First-principles data

Q: What does LDA on r2SCAN+rVV10 geometries give for an isolated ZnO(0001) slab of 6 cation planes built from the P6_3mc wurtzite phase (2×2 cell, 1 O²⁻ added on the positive face and 1 O²⁻ removed from the negative face per 36 Å² cell) (remark: not checked against measurements; unsure, as the film's gap is nearly or fully closed in r2SCAN+rVV10)?
A: The surface energy (mean of both faces) is 1.65 J/m2, the energy relative to the bulk wurtzite (P63mc) phase is 310.0 meV per cation and the vacuum level at the polarization's positive face minus that at its negative face is -0.06 eV.

Q: What does PBEsol on r2SCAN+rVV10 geometries give for the 5-cation-layer CeO2(111) slab (fluorite, Fm-3m) in vacuum (HF uptake: 5 per 51 Å² per face) (remark: not checked against measurements)?
A: The surface energy (mean of both faces, relative to the crystal and free HF at 0 K) is -1.01 J/m2, the energy relative to the bulk cubic (fluorite, Fm-3m) phase and free HF at 0 K is -320.8 meV per cation and the energy change from the bare film (per HF taken up, negative if favorable) is -1.168 eV.

Q: What does LDA on r2SCAN+rVV10 geometries give for an unsupported 6-cation-layer ZrO2 (001) slab cleaved from the antipolar Pbca phase (indices based on a 10.1 × 5.3 × 5.1 Å unit cell, +1.5% in-plane biaxial strain, no adsorbates) (remark: not checked against measurements; it may have no barrier to the lower form; only metastable)?
A: The surface energy (mean of both faces, relative to the equally strained crystal) is 1.83 J/m2, the energy relative to the bulk monoclinic (P21/c) phase without strain is 593.6 meV per cation and the magnitude of the difference between its faces' vacuum levels is 0.00 eV.

Q: What does r2SCAN+rVV10 on rescaled PBEsol geometries give for the cubic W (4 1 1) surface (Im-3m) (unreconstructed (211) vicinal) (remark: not checked against measurements)?
A: The surface energy is 4.42 J/m2.
Experimentally, W (Im-3m) has a mean surface energy of 2.9 J/m² (crystal-vapour).

Task: estimate the r2SCAN on r2SCAN+rVV10 geometries result for a free-standing (011) film of 8 cation layers cut from antipolar orthorhombic (Pbca) Hf0.5Zr0.5O2 (indexed on a 10.0 × 5.2 × 5.1 Å cell, Hf and Zr in alternate planes, with 3 H2O taken up on each face per 73 Å² cell) (remark: the same calculation in r2SCAN+rVV10 missed its lab check).
Answer: surface energy (mean of both faces, relative to the crystal and free H2O at 0 K) 0.52 J/m2 and energy change from the bare film (per H2O taken up, negative if favorable) -1.955 eV

Q: What does PBEsol give for the (11 -1 1) face of cubic Co (Fm-3m) (unreconstructed (100) vicinal) (remark: not checked against measurements)?
A: The surface energy is 3.02 J/m2.

Q: What does one-shot HSE06 on r2SCAN+rVV10 orbitals and geometries give for a freestanding (010)-oriented nonpolar Pbcn HfO2 thin film with a thickness of 6 cation layers (indices for (a, b, c) = (4.9, 5.7, 5.2) Å, 1 H2O(ads) per 25 Å² on each side) (remark: the same calculation in r2SCAN+rVV10 missed its lab check; it may have no barrier to the lower form; only metastable)?
A: The surface energy (mean of both faces, relative to the crystal and free H2O at 0 K) is 0.65 J/m2 and the energy change from the bare film (per H2O taken up, negative if favorable) is -1.226 eV.

Q: What does r2SCAN+rVV10 on rescaled PBEsol geometries give for the NiSi2 (3 7 5) surface (structure: fluorite (C1), reconstruction: none, vicinal to: (111), terrace termination: full Si-Ni-Si layer, edge termination: lowest in PBEsol energy at mid-range μ, least coordinated atom: Si (CN 5), Si surplus over bulk and terraces: 1 per period) (remark: not checked against measurements)?
A: The surface energy (chemical potentials midway between the pure elements' limits) is 1.60 J/m2.